First-principles data

Crystal	Space group	Case	Theory	Remark	Result
Ca2CuZn4Ge3	C222	Si_Ge center (4-fold site), 1 of 9 replaced	PBEsol	-	cell parameter a 5.743 angstrom; unit-cell edge length b 5.739 angstrom; lattice parameter c 10.77 angstrom; mean distance between the dopant and its 4 nearest neighbours 2.450 angstrom; relative change in volume per atom -0.564 %
TlAsS2	P-1	free-standing 2D crystal, 1L	rev-vdW-DF2	-	valence band maximum below the vacuum level 5.06 eV
RhPtPd6	P4/mmm	Ni_Pd center (next to 8 Pd, 2 Pt and 2 Rh), 1 of 24 replaced	PBEsol	doubtful	cell spin magnetic moment 4.755 Bohr magnetons
GdMn2Si2 (100) surface	I4/mmm	d_slab = 3.9 Å	r²SCAN	-	magnetic moment 3.13 Bohr magnetons per atom
CaPdNiP2	I-4m2	(100) surface, 8.0 Å film	MS-B86bl	-	N(E) within ~0.2 eV of EF 0.409 states/eV per atom
HgZn2S3	Pmm2	neutral Va_S center (site 3 of 4), 48-atom simulation cell	HSE06	-	theoretical largest Eg near the Fermi energy 2.424 eV; theoretical E_gap (HOMO-LUMO) 2.424 eV
Cs2AuBr7 (100) surface	I4/mmm	d_slab = 11.9 Å	HSE06	-	EA 4.87 eV
PdPt5CoAl2	Fmm2	-	r²SCAN	-	average volume per atom 14.4 Å³/atom
Ga2Al5Sb7	R3m	-	HSE06	-	theoretical largest Eg near the Fermi energy 1.306 eV; theoretical E_gap (HOMO-LUMO) 1.306 eV
BaCu2P2	Cmme	As_P center (4-fold site), 1 of 12 replaced	vdW-DF2	-	N(E) within ~0.4 eV of EF 0.369 states/eV per atom
Mn5Ge	-	(100)-oriented film, thickness ≈ 7 Å, Cu substituted for the outermost Mn	PBEsol	doubtful: the cells may be in different spin or electronic states, so their differences needn't come from the stated change	E_vac − EF 4.77 eV
Ba2MgAg3Sn4	C222	As_Sn center (site 1 of 3), 1 of 12 replaced	HSE06	-	substitutional energy 0.02 eV
HfNb2Sb	Cmcm	Sn_Sb center, dopant: Sn, 25%	PBEsol	-	N(E) within ~0.4 eV of EF 0.733 states/eV per atom
TlCu3Se2 (110) surface	C2/m	d_slab = 11.1 Å	HISS+SOC	-	valence band maximum below the vacuum level 4.97 eV
Ca2Pt3ZnSi4	C222	Ge substituting for Si (site 1 of 3), 1 in 12	HSE06	-	N(E) within ~0.4 eV of EF 0.321 states/eV per atom
MAX-phase Hf2AlC	-	-	r²SCAN	-	N(E) within ~0.2 eV of EF 0.285 states/eV per atom
BaZnHgAlGe	C2	-	PET-OMat-S (machine-learned potential)	-	average volume per atom 24.3 Å³/atom
PdNi7Ge2Si6	Pm	neutral Ge_Ni center (next to 2 Ni, 2 Pd and 6 Si), 32-atom cell, chemical potentials of the pure elements	r²SCAN	-	defect formation energy 3.22 eV
Rb2PdF6 (111) surface	Fm-3m	d_slab = 9.9 Å	sX-LDA	-	valence band maximum below the vacuum level 9.85 eV
Ba2Pd3AgSb4	P-4m2	neutral Ag interstitial, 30-atom cell, from the pure elements	r2SCAN+SOC	doubtful: it includes the strain energy of another functional's geometry	defect formation energy 1.44 eV
PbN3Br (010) surface	Pnma	d_slab = 8.4 Å	WC	-	theoretical direct band gap 2.885 eV
La2GaN3 (001) surface	C2/c	d_slab = 17.8 Å	HSE06	-	valence band maximum below the vacuum level 4.45 eV
Hf3PtS4Te4	P2/m	free-standing 2D crystal, 1L	r2SCAN+D3(BJ)-ATM	-	cleavage energy Ecl 0.23 J/m2
TaAu4	I4/mmm	-	HSE06	-	average volume per atom 17.5 Å³/atom
LiF2H	R-3m	neutral Va_H center, 32-atom simulation cell	r²SCAN	-	cell spin magnetic moment 1 Bohr magnetons; largest on-site spin moment 0.452 Bohr magnetons
B20 ruthenium monosilicide	-	Pd_Si center, dopant: Pd, 25%	rSCAN	-	theoretical E_gap (HOMO-LUMO) 0.000 eV
silver bismuth ditelluride	R-3m	P_Te center, 1 of 14 replaced	LDA	doubtful: it includes the strain energy of another functional's geometry	substitutional energy 0.85 eV
Cu2SiS3 (010) surface	Fdd2	d_slab = 16.5 Å	PBEsol	-	E_surf 0.47 J/m2
Hg3SSeTe	Imm2	neutral Va_Hg center (next to 2 S and 2 Se), 30-atom simulation cell	r²SCAN	-	average outward movement of the atoms coordinating the defect site -0.149 angstrom; maximum host-atom displacement 0.267 angstrom
TiV2Se6	-	free-standing 2D crystal	LDA	-	E_vac − EF 5.55 eV
Lu2TiO5 (001) surface	Cmcm	d_slab = 15.4 Å	r2SCAN+D3(BJ)-ATM	-	valence band maximum below the vacuum level 4.53 eV
PdIn	Pm-3m	V substituting for In, 1 in 16	r²SCAN	doubtful	substitutional energy 0.93 eV